* PtNiSi2, (110) film, about 9 Å thick, with Ir for the outermost Ni: PBEsol work function Φ 5.05 eV
* PtSnTe$_4$ [C2/m, #12]: PET-OMat-S (machine-learned potential) (remark: doubtful: it relaxed to a cell whose proportions differ from the given one's by over 8%) enthalpy of formation -0.26 eV atom⁻¹
* AlScPAs [Pmn2$_1$, #31], (100) face, 8.2 Å film: PET-MAD-S 1.6 (machine-learned potential) (remark: doubtful: the cells may differ in a second way, such as a distortion that only some of them made, so their differences needn't come from the stated change) surface energy per unit area 0.54 J/m²
* MgZnTe2 [R3m], (11-20) surface, 8.8 Å film: r²SCAN+D4 calculated energy band gap 2.67 eV
* Ga4TeSe3 [P3m1], S substituting for Se (site 2 of 3), 1 in 12: PBE0@PBE calculated largest eigenvalue gap in the neighborhood of the Fermi level 1.911 eV, calculated highest occupied to lowest unoccupied eigenvalue gap 1.911 eV
* L12 Ni$_3$Fe [Pm$\bar{3}$m, #221]: PBEsol (remark: doubtful: the cell and its end members may not have kept one structure) ΔH$_{mix}$ from the Fm$\bar{3}$m end members Fe and Ni -111.2 meV per atom
* rock salt zinc(II) oxide, (001) face, 10.7 Å film: PBE+D3(BJ) ionization potential 5.12 eV [measured: ZnO (P63mc): ionisation energy = 7.82 eV (photoemission threshold)]
* FeB-type LaSi [Pnma], (010) surface, 7.9 Å film: vdW-DF-cx (remark: doubtful: it includes the strain energy of another functional's geometry) surface energy per unit area 1.13 J/m²